{"formula": "zincite (zinc oxide)", "case": "substitutional Sb impurity at the Zn site (Sb_{Zn}), charge +2, spin 1/2, about C3v symmetry, nucleus: Zn with 4 O at 1.93 to 2.11 Å, 3.31 Å from the atom with the most spin, mean of 3 alike", "xc": "DFT-HSE06", "remark": "this charge is never the stable one; the isotropic part lacks core polarization", "isotropic hyperfine coupling constant of ⁶⁷Zn [MHz]": -0.47, "b(⁶⁷Zn) (hyperfine convention A∥ = a + 2b) [MHz]": 0.31}
{"formula": "IGZO (InGaZnO4)", "sg": "P2/m", "case": "Zn antisite on the Ga site adjacent to a Zn antisite on the Ga site (Zn_{Ga}–Zn_{Ga}), Ga and Zn ordered in rows, charge +1, spin 3/2, about Cs symmetry, nucleus: Zn with 5 O at 1.96 to 2.07 Å, part of the defect, 2.0 Å from the atom with the most spin", "xc": "PBEsol on HSE06 geometries", "remark": "a mean over unlike nuclei or directions; the isotropic part lacks core polarization", "isotropic hyperfine coupling constant of ⁶⁷Zn [MHz]": -15.8, "b(⁶⁷Zn) (hyperfine convention A∥ = a + 2b) [MHz]": 3.90}